Task: estimate the rev-vdW-DF2 result for the reaction Ir(Me-amd)(CO)2* → Ir(CH3NC(CH3)NCH2)(CO)2* + H* on Ir(111) precovered with 7.4 Si per nm² (1.61 nm² cell, Me-amd: N,N'-dimethylacetamidinate) (remark: this method missed its lab check on clean surfaces' barriers; the surface itself rearranges; it binds differently on the clean surface).
Answer: ΔE_TS relative to the clean surface (gas-phase reference for both) 1.05 eV

Task: estimate the optB88-vdW//rev-vdW-DF2 result for CH₃CH(CH₃)OH* → CH₃CH(CH₃)O* + H* on Cp-precovered Mo(110) (2.3 Cp/nm²) (A = 1.75 nm²) (remark: the same calculation in rev-vdW-DF2 missed its lab check on clean surfaces' barriers; the clean surface's cell may differ in width).
Answer: ΔE_TS relative to the clean surface (gas-phase reference for both) 0.13 eV

Q: What does RPBE//rev-vdW-DF2 give for the reaction Ru(Me-amd)2(CO)2* → Ru(Me-amd)2(CO)* + CO* on Ru(10-15) precovered with 5.9 Al per nm² (1.69 nm² cell, Me-amd: N,N'-dimethylacetamidinate) (remark: only an estimate, as no saddle converged; it binds differently on the clean surface; further bonds break past the saddle)?
A: The ΔE_TS relative to the clean surface (gas-phase reference for both) is 0.62 eV.

Task: estimate the optB88-vdW//rev-vdW-DF2 result for the dissociation of Rh(acac)3* into Rh(acac)2* and acac* on Rh(211) with 5.6 preadsorbed O atoms per nm² (1.78 nm² cell, acac: acetylacetonate) (remark: the same calculation in rev-vdW-DF2 missed its lab check on clean surfaces' barriers; DFT didn't follow the whole path; the clean surface's value is doubtful; it binds differently on the clean surface).
Answer: ΔE_TS relative to the clean surface (gas-phase reference for both) 1.12 eV